Computed values

Formula & System & Functional & Remark & Result \\
\hline
bare bixbyite In2O3(111) & surface In atom (bonded to 5 O, and to Cl of the adsorbate; 1.1 Å below the adsorbate-free surface's top heavy atom; one of 3 alike) beside reacted HfCl4 (split into Cl3Hf (on In and O) and Cl (on In)), coverage 0.56 per nm² & r2SCAN+rVV10 & other products may be lower & shortest bond length In-O 2.09 Å; longest bond length In-O 2.27 Å; bond length In-Cl (to the adsorbate) 2.61 Å \\
hydroxylated (0001) surface of wurtzite ZnO with 5.6 bridging OH groups per nm² & In atom (in C10H14InO4; bonded to 4 O, and to 2 O of the surface) of the adsorbed product of the step O-H* + In(acac)3 → O-In(acac)2* + Hacac, surface concentration Γ = 0.92 nm⁻² & r2SCAN+rVV10 & the slab has an unscreened polarization field; the product may have lower forms & shortest bond length In-O 2.16 Å; longest bond length In-O 2.20 Å; shortest bond length In-O (to the surface) 2.05 Å; longest bond length In-O (to the surface) 2.17 Å; height above the adsorbate-free surface's top heavy atom 1.6 Å \\